Simulation summary

BiO6Pb2Ta (No. 25) by GW (G0W0@r²SCAN) → calculated smallest direct gap 1.996 eV